{"formula": "interstitial fluorine in low-density amorphous InGaZnO₄ (5.53 g/cm³)", "case": "site where it relaxes to a fluoride ion in the -1 charge state, F coordinated to Ga (1.94 Å) and In (2.17 Å), Fermi level at the CBM, relative to ½F₂", "xc": "HSE06 (relaxed in HSE06)", "remark": "a learned potential made the glass; not checked against measurements; one site in one model", "formation energy (charge -1) [eV]": -3.56}
{"formula": "alpha-Al2O3", "sg": "R-3c", "case": "As on Al's site, charge -1, spin 1/2, about C3 symmetry, nucleus: O with 3 Al at 1.79 to 1.89 Å, 2.59 Å from the atom with the most spin, mean of 3 alike", "xc": "DD-PBE0 on HSE06 geometries", "isotropic ¹⁷O hyperfine coupling a [MHz]": -29.6, "axial ¹⁷O hyperfine coupling b (A∥ = a + 2b) [MHz]": -5.85, "quadrupole coupling eQVzz/h of ¹⁷O [MHz]": 2.94, "net spin on the atom (in its Voronoi cell) [electrons]": 0.042}
{"formula": "ZrO₂ in the tetragonal P42/nmc structure with Y replacing 12.5% of the cations, charge-balanced by vacancies on 3.12% of the O sites", "case": "no applied stress, one SQS realization with cell contents Zr₂₈Y₄O₆₂", "xc": "HSE", "remark": "not checked against measurements", "shortest edge of the pseudocubic cell [Å]": 5.122, "middle edge of the pseudocubic cell [Å]": 5.123, "longest edge of the pseudocubic cell [Å]": 5.152}
{"formula": "*HCOOH + *F → *HCOO + *HF on Ir(211)", "xc": "harmonic transition-state theory on r2SCAN+rVV10//rev-vdW-DF2", "remark": "the same calculation in rev-vdW-DF2 missed its lab check on barriers; a lower minimum than the products' lies just after the saddle; the saddle is mainly another motion than the bond's breaking", "log10 of the backward rate constant in s⁻¹ (300 °C, per site at unit coverages)": 8.7}
{"formula": "sinoite (N₂OSi₂)", "case": "O–vacancy defect pair (O_N–V_Si), charge 0, spin 1/2, about C1 symmetry, nucleus: Si with 1 O at 1.61 Å and 3 N at 1.69 to 1.79 Å, 2.51 Å from the atom with the most spin", "xc": "DD-PBE0 on HSE06 geometries", "remark": "the isotropic part lacks core polarization", "isotropic ²⁹Si hyperfine coupling a [MHz]": -13.4, "axial ²⁹Si hyperfine coupling b (A∥ = a + 2b) [MHz]": -1.86}
{"formula": "CaPbZn", "sg": "P6₃/mmc", "case": "r2SCAN-relaxed structure", "xc": "LAK", "mean Fermi velocity [×10⁵ m/s]": 6.51}
{"formula": "an isolated pair of neutral Li and I atoms", "case": "lowest electronic state found, spin-unrestricted", "xc": "scalar-relativistic MP2", "remark": "unlike r2SCAN's", "net number of unpaired spins (0.15 Å apart)": 2}
{"formula": "GaAs (F-43m) with Si replacing 1.56% of the As atoms (3.4×10²⁰ cm⁻³)", "case": "periodic dopants in charge state q = 0, undoped lattice parameters from r2SCAN, w/o SOC", "xc": "r²SCAN", "remark": "not checked against measurements", "energy of the conduction valley at L relative to the band edge (undoped host) [eV]": 0.410, "change on doping in the energy of the conduction valley at L relative to the band edge [eV]": -0.017}
{"formula": "4H-CSi", "case": "interstitial Ni, total magnetic moment 2 μB for q = +2 and 1 μB for q = +1, metastable configuration at q = +1", "xc": "HSE", "remark": "such values missed their lab check", "relaxation energy (charge +2, from the geometry of charge +1) [eV]": 0.58, "Huang Rhys factor (charge +2, from the geometry of charge +1)": 16, "effective phonon energy (charge +2, along the +2/+1 configuration coordinate) [meV]": 33, "relaxation energy (charge +1, from the geometry of charge +2) [eV]": 0.49, "Huang Rhys factor (charge +1, from the geometry of charge +2)": 15, "effective phonon energy (charge +1, along the +2/+1 configuration coordinate) [meV]": 27}
{"formula": "cubic In₂O₃", "case": "In-site Mg, charge 0, spin 1/2, on the In site with 6 O at a mean 2.19 Å, about C2 symmetry, nucleus: In with 6 O at 2.12 to 2.23 Å, 2.23 Å from the atom with the most spin, mean of 2 alike", "xc": "DD-PBE0 on HSE06 geometries", "remark": "a lower, rearranged state exists", "quadrupole coupling eQVzz/h of ¹¹⁵In [MHz]": 138, "net spin on the atom (in its Voronoi cell) [electrons]": -0.004}
{"formula": "gas-phase reaction [GaMe2(OiPr)]2 → 2 GaMe2(OiPr)", "xc": "a collision-limit estimate on r2SCAN-D4//PBE0-D3(BJ)", "remark": "not checked against measurements", "log10 of an upper bound on the high-pressure rate constant in s⁻¹ (200 °C)": 0.1, "log10 of an upper bound on the high-pressure rate constant in s⁻¹ (300 °C)": 3.7, "log10 of an upper bound on the high-pressure rate constant in s⁻¹ (400 °C)": 6.2}
{"formula": "NbSi₂", "sg": "P6₂22", "case": "[0001](01-10) slip, cut between adjacent atomic planes with a spacing of 0.66 Å", "xc": "r²SCAN", "slip vector length [Å]": 6.583}
{"formula": "gas-phase reaction In(OEt) → In + OEt", "xc": "a collision-limit estimate on PBE0-D3(BJ)", "remark": "not checked against measurements; spin-orbit coupling is treated only roughly", "log10 of an upper bound on the high-pressure rate constant in s⁻¹ (200 °C)": -18.3, "log10 of an upper bound on the high-pressure rate constant in s⁻¹ (300 °C)": -12.2, "log10 of an upper bound on the high-pressure rate constant in s⁻¹ (400 °C)": -7.9}
{"formula": "indium gallium oxide (amorphous, 1 In per 1 Ga)", "case": "O atom (neighbours Ga at 1.84 Å (which has 4 O), Ga at 1.92 Å (4 O), In at 2.25 Å (6 O); 2.44 Å from the defect) at interstitial H (charge -1; as H on metal; nearest metals Ga at 1.6 Å, Ga at 2.5 Å, Ga at 2.5 Å, In at 2.9 Å and Ga at 3.2 Å)", "xc": "r2SCAN ΔSCF", "remark": "not checked against measurements; a learned potential made the glass; usually not the lowest form at this charge; without the cell's charged background, about 0.2 eV higher per unit of positive charge", "core-level O 1s binding-energy shift (relative to its element's mean in the defect-free film) [eV]": 0.33}
{"formula": "Al₂Mg", "sg": "I4₁/amd", "xc": "r²SCAN", "remark": "not checked against measurements", "product ρλ of resistivity and mean free path (constant mean free path, along a) [×10⁻¹⁶ Ω m²]": 7.28, "product ρλ of resistivity and mean free path (constant mean free path, along c) [×10⁻¹⁶ Ω m²]": 8.36, "product ρλ of resistivity and mean free path (constant mean free path, averaged over directions) [×10⁻¹⁶ Ω m²]": 7.61}
{"formula": "P-doped SnO₂ (P42/mnm, 4.17% of Sn sites substituted, 1.1×10²¹ cm⁻³)", "case": "periodic dopants in charge state q = 0, undoped lattice parameters from r2SCAN, w/o SOC", "xc": "LAK on r2SCAN geometries", "remark": "the same calculation in HSE06 missed its lab check", "theoretical change in the band gap on doping (between the host-like band edges) [eV]": -0.354}
{"formula": "Si(110)/SiO₂ system", "case": "Si dangling bond (backed by three Si, a centre of the Pb family) with added H near the interface, 0.8 Å from interface 2 on the Si side", "xc": "HISS", "remark": "one site in one model; shallow levels aren't counted; a lower structure may be missing", "stable charge across the gap of Si [e]": 0.00}
{"formula": "amorphous Ga-Zn oxide (Ga:Zn = 1:2)", "case": "interstitial H (charge 0; as H on metal; nearest metals Zn at 1.6 Å, Zn at 1.7 Å, Ga at 2.6 Å, Zn at 2.7 Å and Zn at 2.9 Å)", "xc": "HSE06 on r2SCAN geometries", "remark": "not checked against measurements; a learned potential made the glass; the structure isn't a minimum in HSE06; this form is never the stable one in HSE06", "standard deviation of the whole ESR pattern from In, Ga and H hyperfine splittings [mT]": 7.7, "standard deviation of the whole ESR pattern from In, Ga and H hyperfine splittings (without the nucleus that adds most) [mT]": 1.1, "participation ratio of the spin (as a share of a cell of about 160 atoms)": 0.045}
{"formula": "interstitial H in a stack of amorphous ZrO2 between Pt(111) electrodes", "case": "2.2 Å from the electrode's outer plane at interface 1, 9.9×10¹³ per cm²", "xc": "GGA-PBEsol", "remark": "one site in one model; includes a wider rearrangement of the stack; its own relaxation would lower it; not checked against measurements", "formation energy at the electrode's Fermi level (against H2 molecules) [eV]": -0.67}
{"formula": "clean copper (111) surface", "case": "reaction Hf(MeCp)2Me(OMe) → Hf(MeCp)2(OMe)* + Me* (Hf(MeCp)2Me(OMe) = methoxo(methyl)bis(methylcyclopentadienyl)hafnium) at a full inhibitor layer of butanethiol (bound by BuSH → C4H9S* + ½ H2; 6.1 per nm²), surface cell area 1.48 nm², p = 10 Pa", "xc": "transition-state theory on r2SCAN+rVV10", "remark": "not checked against measurements; a surface atom is drawn up, over an unknown barrier; from a constrained structure, not a true saddle; with estimated vibrations", "log10 of the prefactor of the reaction from the adsorbed state in s⁻¹ (250 °C)": 11.6, "log10 of the rate constant of the reaction from the adsorbed state in s⁻¹ (250 °C)": -19.6}
{"formula": "SiMe3(NMe2) adsorbed on fluorinated wurtzite ZnO(10-10), with 11.9 F per nm²", "case": "molecular adsorption, coverage 0.75 nm⁻²", "xc": "r2SCAN+rVV10", "remark": "not checked against measurements; the surface is metastable, as it has a lower form; a bond of the surface opens", "adsorption energy (negative if bound) [eV]": -1.62}
{"formula": "N at the Σ3 (112)[1-10] symmetric tilt grain boundary (coherent twin) in bcc Mo", "case": "1.37 solute atoms per nm²", "xc": "GGA-PBEsol", "remark": "the same calculation in r2SCAN missed its lab check", "segregation energy from its most stable site in bulk Mo (negative if bound) (most stable site) [eV]": -1.44}
{"formula": "bare TiN(100)", "case": "reaction triazole → C2H3N3* (with its ring open; triazole = 1,2,4-triazole), 1.16 nm² cell", "xc": "RPBE//r2SCAN+rVV10", "remark": "not checked against measurements", "reaction energy (from the separated reactants to the adsorbed products) [eV]": -0.97}
{"formula": "an extra W atom in amorphous Ru80P20", "case": "relaxed from the largest voids, mean over sites", "xc": "r²SCAN", "remark": "not checked against measurements; a learned potential made the glass; some hops don't start from their lowest state", "solution energy at the easiest hop's saddle (against bulk W) [eV]": 2.06}